DFT results

crystal  case  method  remark  core-level Mg 2p3/2 binding energy (from the vacuum level of the adsorbate-free surface, calibrated to one measured line) [eV]
pristine MgO (100) facet  surface Mg atom (bonded to 5 O, and to Cl of the adsorbate; 0.1 Å above the adsorbate-free surface's top heavy atom) beside the adsorbed product of the step TiCl4 → TiCl3* + Cl*, coverage 0.71 per nm²  HSE06 ΔSCF on r2SCAN+rVV10 geometries  its lab check passed, but had no case like this; its calibration, in a metal, may not carry over; the product may have lower forms  53.99